[r²SCAN] TiCuLa2S5 [Cmc21, orthorhombic]: max. phonon frequency = 369 cm-1, highest longitudinal-optic mode frequency at the Brillouin zone centre = 369 cm-1, average phonon frequency ⟨ω⟩ = 194 cm-1, Debye temperature from the first moment of the phonon density of states = 372 K, largest phonon band gap = 11 cm-1, energy of zero-point lattice vibrations = 36.1 meV atom⁻¹
[r2SCAN+rVV10] K3MoO(SH)S3 [Pmn21] (remark: without LO-TO splitting): highest optical phonon frequency at Γ = 2629 cm-1
[r2SCAN+U] V4CaO9 [P4/n, tetragonal], at a temperature of 600 K: third-order force as a percentage of the second-order force for classical thermal displacements = 22, percentage of the inverse lifetime of heat-carrying phonons due to four-phonon collisions = 11, percentage of lattice thermal conductivity from wave-like tunnelling = 15
[r²SCAN] RhTi2 [I4/mmm, tetragonal], at a temperature of 600 K: median MFP of heat-carrying phonons = 15 nm, median heat-carrier speed = 2.6 km s⁻¹, thermal-conductivity-weighted median phonon lifetime = 5.7 ps